{"compound": "NiCoSi4", "space_group": "P4/mmm", "system": "dilute solid solution of vanadium", "method": "r2SCAN meta-GGA", "Co-site substitutional solution enthalpy of V [eV]": 1.39, "ΔH_sol(V on Co site) at saturation [eV]": 2.78, "misfit volume of substitutional vanadium on the cobalt sublattice [Å^3]": 10.8}